First-principles data

dissociation of CH4* into CH3* and H* on N-terminated ε-TaN(10-11); harmonic transition-state theory on optB88-vdW//rev-vdW-DF2 (remark: the same calculation in rev-vdW-DF2 missed its lab check on barriers); base-10 logarithm of the forward reaction rate constant in s⁻¹ at 200 °C 9.7; base-10 logarithm of the forward reaction rate constant in s⁻¹ at 300 °C 10.1; base-10 logarithm of the forward reaction rate constant in s⁻¹ at 400 °C 10.5; log10 of the backward rate constant in site⁻¹ s⁻¹ at 300 °C and unit coverages 2.4; log10 of the reaction probability per incident gas molecule at 300 °C -0.6
interface model of orthorhombic Hf0.5Zr0.5O2(100) on a-SiO2, O atom (bonded to 2 Si at 1.62 Å with an angle of 160°; 4.9 Å from the defect's centre; 5.3 Å into the amorphous SiO2 from the interface) at an O vacancy (charge 0; 3.3 Å into the amorphous SiO2 from the interface) in a stack; r2SCAN ΔSCF on HSE06 geometries (remark: atoms' shifts narrowly missed their lab check; one small model of the interface; the alloy is an ordered stand-in; includes this model's interface dipole); core-level O 1s binding-energy shift (relative to the mean line inside the orthorhombic Hf0.5Zr0.5O2 without the defect) 2.07 eV